Computed values

When MgFe2P2O8 in P1 is calculated with TASK, the calculated largest energy gap near the Fermi level is 1.773 eV and the calculated energy separation between the highest filled and lowest empty states is 0.444 eV.
We ran PET-OMAD-S (machine-learned potential) on Cd substituting for Mg (next to 3 Ag, 4 Au, 6 Mg and 1 Rh) in Mg4RhAu2Ag in R-3m (1 in 16) and found that its ΔE_sub is 0.57 eV.
We ran EAM (force field) on Ag2CuAl4 in Cm (remark: doubtful: it relaxed to a cell whose proportions differ from the given one's by over 8%) and found that its atomic volume is 16.1 A^3/atom.
We ran MACE-MPA-0 (machine-learned potential) on a neutral O vacancy (site 1 of 3) in Sr2TiPbO6 in P21/c (40-atom cell, from the pure elements) and found that its E_form is 2.07 eV.
We ran WC on a (001) slab of Fe3Co4 (approx. thickness: 10 Å, orientation: {100} (parent cubic basis), substitution: Ni for outermost Co) and found that its magnetization M is 1.92 Bohr magnetons per atom.
We ran PBEsol on a neutral F vacancy (4-fold site) in Rb2NaNbOF5 in I4mm (30-atom cell, from the pure elements) and found that its E_form is 5.93 eV.
When the Se_Te defect (4-fold site) in MoSn3S4Te4 in Cm (1 out of 8) is calculated with r2SCAN (remark: doubtful: the cells may differ in a second way, such as a distortion that only some of them made, so their differences needn't come from the stated change), the near-Fermi-level density of states (DOS, window half-width ≈ 0.4 eV) is 0.377 states/eV per atom.
When the S_N defect in Ti4InGeN2 in P-6m2 (1 out of 8) is calculated with r2SCAN+rVV10, the near-Fermi-level density of states (DOS, window half-width ≈ 0.4 eV) is 0.574 states/eV per atom.
When the PtAg3(010) surface in C2/m (t_film = 8.5 Å) is calculated with r2SCAN+SOC (remark: doubtful), the near-Fermi-level density of states (DOS, window half-width ≈ 0.2 eV) is 0.266 states/eV per atom.
We ran r2SCAN on Rh substituting for As in Cu3AsS4 in I-42m (1 in 4) and found that its near-Fermi-level density of states (DOS, window half-width ≈ 0.4 eV) is 0.239 states/eV per atom.
We ran PBEsol on NbV4B6 in Cmmm and found that its length of lattice vector a is 2.997 Å, its lattice parameter b is 21.30 Å and its length of lattice vector c is 3.088 Å.
When BaPdGeSi2 in I4mm is calculated with HSE06, the near-Fermi-level density of states (DOS, window half-width ≈ 0.2 eV) is 0.310 states/eV per atom.